First-principles data

According to ωB97X-D3(BJ), gaseous GeCpCl3⁻ (doublet, anion of: trichloro(cyclopentadienyl)germane) has a smallest Cl-Ge-Cp angle of 81 degrees and a largest Cl-Ge-Cp angle of 110 degrees.
According to HSE06-D3(BJ) on r²SCAN+rVV10 geometries, a parallel bilayer of WS2 on MoS2 in AbA CaC stacking (sites lettered from the bottom, anions in capitals, strained to a common lattice) (remark: not checked against measurements) has an electrostatic potential step (vacuum above minus below) of 72.8 mV.
According to RPBE ΔSCF on r²SCAN+rVV10 geometries, a C atom (bonded to 3 C, and to Ir of the surface) of intact adsorbed (1,3-cyclohexadiene)(methylcyclopentadienyl)iridium on bare Ir(111) (coverage 0.98 per nm²) (remark: not checked against measurements; partly dissociated, with a bond stretched by over 18%) has a core-level C 1s binding-energy shift (relative to C bonded to 3 C and Ir in gaseous Ir(MeCp)(chd), after adding the adsorbate-free surface's work function) of -0.45 eV.
At the PBE0-D3(BJ)//ωB97X-D3(BJ) level, the reactant complex of the gas-phase ligand exchange CuCl + AlH(CH3)2 → CuH + Al(CH3)2Cl (singlet) (remark: not checked against measurements) shows an enthalpy at 298 K relative to the separated reactants of -153.1 kJ/mol.
At the rev-vdW-DF2//r²SCAN+rVV10 level, the etch step *RhBr2 + *Br → RhBr3(g) (the Rh is an adatom, and takes Br from the terrace) on Rh(111) with its terrace covered by 1.0 Br per nm² (0.99 nm² surface cell) (remark: not checked against measurements; a higher saddle may lie on the way; its electronic state is in doubt; r2SCAN+rVV10's magnetism here may be an artefact; the open-shell product is less sure) shows an overall barrier (largest rise from any state to a later one, desorption included) of 5.64 eV.
At the PBE0-D3(BJ) on r²SCAN+rVV10 geometries level, the reaction Si-C + H2O → Si-OH + H-C of one molecule with one Si-C bond in Si₃₂C₁₆O₄₈H₃₂ supercell representing OSG (SiCOH) with one CH₂ bridge per three oxygen bridges (for one representative 1.86 Å Si–C bond, attacked Si coordinated by 3 O and 1 C, leaving C by 2 H and 2 Si, at 106°, 109° and 117° to the breaking bond) (remark: the same calculation in r2SCAN+rVV10 missed its lab check on reaction energies; the glass is a bond-switching model) shows a reaction energy (from the free gas and the empty glass, negative if favourable) of -0.21 eV.
At the rev-vdW-DF2 level, the reaction Al(CH3CH(CH2)CH3)2* + TiCpCl3* → Al(CH3CH(CH2)CH3)2Cl* + TiCpCl2* on Al-terminated Al3Ti(110) (remark: the program warned about an electronic state) shows a Ti-Cl distance in the transition state (breaking bond) of 3.23 Å, a Al-Cl distance in the transition state (forming bond) of 3.09 Å, a magnitude of the transition state's imaginary frequency (rigid slab) of 65 cm-1, a net Bader charge on the adsorbate in the transition state of -1.43 e and a zero-point correction to the forward barrier of 0.00 eV.
At the transition-state theory on HSE06-D3(BJ)//r²SCAN+rVV10 level, the reaction Si2H6(g) → SiH3* + SiH3* (dissociative adsorption) at two neighbouring atoms of a step's edge (bare Si and bare Si) on otherwise H-passivated Si(001)-2×1 surface with non-rebonded SB steps (4.73 nm² surface cell) (remark: r2SCAN+rVV10 missed its lab check on barriers; a spin crossing wasn't calculated; its electronic state is in doubt) shows a log10 of the rate constant of crossing the barrier in s⁻¹ (from the adsorbed state, 800 °C) of 8.6 and a log10 of the rate constant of crossing the barrier in s⁻¹ (from the adsorbed state, 1000 °C) of 9.1.
According to optB88-vdW//rev-vdW-DF2, the reaction Ru(CO)5(g) + 3 [AlH(CH3)2]2(g) → RuAl6(s) + 5 CO(g) + 6 CH3(g) + 6 CH4(g) (remark: this method missed its lab check, putting depositions too far uphill) has an electronic reaction energy of 10.51 eV, a reaction free energy with each gas at 1 bar (200 °C) of 2.22 eV, a reaction free energy with each gas at 1 bar (300 °C) of 0.59 eV and a reaction free energy with each gas at 1 bar (400 °C) of -1.00 eV.
According to B2GP-PLYP-D3(BJ)//ωB97X-D3(BJ), the gas-phase dissociative ionization e⁻ + SiMe3(NC4H8) → SiMe3⁺ + NC4H8 + 2 e⁻ (ligand: pyrrolidino) (remark: not checked against measurements) has a thermochemical threshold energy at 0 K of 10.21 eV.
According to ωB97M-V/C-PCM//B3LYP-D4, the aqueous cleavage of the Si-Cl bond of Si(OSiH3)2(OH)-Cl (a cluster model of SiO2 with leftover Cl) by water (3 further explicit waters, in pure water, associative path) (remark: this method missed its lab check) has a Gibbs energy of the reactant complex relative to the separated reactants (25 °C) of 16.2 kJ/mol, a Gibbs energy of the first transition state relative to the separated reactants (Si-O forms, 25 °C) of 43.6 kJ/mol, a Gibbs energy of the intermediate relative to the separated reactants (adduct, 25 °C) of 27.7 kJ/mol, a Gibbs energy of the second transition state relative to the separated reactants (Si-Cl breaks and 2 H transfers, 25 °C) of 26.4 kJ/mol and a Gibbs energy of the product complex relative to the separated reactants (25 °C) of -18.9 kJ/mol.
According to transition-state theory on HSE06-D3(BJ)//r²SCAN+rVV10, MoOF4 adsorbed on a full inhibitor layer of aniline (bound by aniline + OH* → C6H6N* + H2O; 4.5 per nm²), less one molecule per cell, on amorphous Al₂O₃ with 7.2 OH per 100 Å² of surface (10 Pa gas pressure, 1.11 nm² cell) (remark: not checked against measurements; its electronic state is in doubt; one patch of a glass that a learned potential made; the adsorbed precursor has a lower state, perhaps behind a barrier; the slab has a lower form; with estimated vibrations) has a log10 of the equilibrium fractional coverage by the intact molecule, ignoring reactions (400 °C) of -6.6.
According to r²SCAN-D4//ωB97X-D3(BJ), the gas-phase dissociative electron attachment e⁻ + InMe2I → InMe2 + I⁻ (remark: not checked against measurements) has a thermochemical threshold energy at 0 K of 0.15 eV.
At the DFT-r2SCAN level, an O atom (bonded to 2 Ga and 1 Zn; 2.85 Å from the defect) at interstitial H (charge -1; as a hydroxyl; nearest metals Zn at 2.4 Å, In at 2.7 Å, In at 2.8 Å, Ga at 2.8 Å and Ga at 3.0 Å) in amorphous InGaZnO_x (In/Ga/Zn molar ratio 1/3/2) (remark: not checked against measurements; a learned potential made the glass; it may ionize in a larger cell; metals trap two of the electrons, and in HSE06 such forms are almost never as stable as charge +1; without the cell's charged background, about 0.2 eV higher per unit of positive charge; with the core hole its sign may differ) shows an initial-state O 1s binding-energy shift (relative to its element's mean in the defect-free film) of 0.05 eV and an initial-state O 1s binding-energy shift (relative to the same atom without the defect) of -0.31 eV.
At the r²SCAN-D4//PBE0-D3(BJ) level, the gas-phase reaction MoCp2H2 + H2 → MoCpH3 + CpH (remark: not checked against measurements; the saddle lies below the separated products; the products need a change of spin; oxidative addition wasn't searched) shows an activation enthalpy at 298 K (one step, from separated reactants) of 202.6 kJ/mol.
At the ωB97M-V//ωB97X-D3(BJ) level, the gas-phase dissociation Sb(vinyl)Cl2 → SbCl2 + C2H3 (remark: not checked against measurements) shows a bond dissociation energy at 0 K of 2.81 eV.